First-principles data

Formula & Case & Method & Saddle-point distance R(H···N) of the bond formed in the reaction [angstrom] & Saddle-point distance R(Sn···O) of the bond formed in the reaction [angstrom] & Saddle-point distance R(O···H) of the bond broken in the reaction [angstrom] & Saddle-point distance R(Sn···N) of the bond broken in the reaction [angstrom] & Lower bound for the imaginary frequency ν‡ at the saddle point [cm⁻¹] \\
\hline
(101) surface of α-cristobalite SiO$_2$ with 4.9 Q³ silanols per nm² & reaction Zn-O-H* + Sn(NMe2)4 → Zn-O-Sn(NMe2)3* + HNMe2 (next cycle's ligand exchange; following O-H* + ZnMe2 → O-ZnMe* + CH4 and then O-ZnMe* + H2O → O-Zn(OH)* + CH4; the grafted Zn is bonded to one O and one OH of the surface), lateral cell size 1.63 nm² & r2SCAN+rVV10 & 1.35 & 2.17 & 1.18 & 2.19 & 988 \\